- Ag1 Al1 La1 O6 Ta1 in F$\bar{4}$3m, cubic: r²SCAN r2SCAN electronic dielectric constant 4.83
- Ca3LaH9 in Cm: r²SCAN r2SCAN electronic dielectric constant 4.29
- Ba1 Bi3 K3 S8 Sr1 in R$\bar{3}$m, rhombohedral: r²SCAN r2SCAN electronic dielectric constant 6.13
- Mg4 N4 O1 Sr3 in P2/m, monoclinic: r²SCAN r2SCAN electronic dielectric constant 5.13
- Ba1 Ca1 H4 in P$\bar{1}$, triclinic: r²SCAN r2SCAN electronic dielectric constant 4.09
- In1 N5 Sc4 in I4/m, tetragonal: r²SCAN r2SCAN electronic dielectric constant 8.70
- Cd1 Hg1 Li4 S8 Sn2 in P1, triclinic: r²SCAN r2SCAN electronic dielectric constant 4.77
- B1 Ca1 H1 N2 Sr1 in Pnma, orthorhombic: r²SCAN r2SCAN electronic dielectric constant 3.79